Simulation summary

We ran HSE06 on B1 AgBr (under biaxial strain of -0.5% in the (111) plane) and found that its calculated smallest direct gap is 3.990 eV. In experiments on unstrained AgBr (phase not stated), the smallest direct gap is 4.44 eV (4.2 K, exciton peak plus binding energy, optical absorption).
When Hf$_4$Co$_7$Ge$_6$ [Im$\bar{3}$m, No. 229] (under biaxial strain of +1.2% in the (110) plane) is calculated with r²SCAN (remark: doubtful: the average over energy may be far from the value at the Fermi level itself, and can even change the other way), the density of states within about 0.4 eV of the Fermi energy is 0.403 states/eV per atom.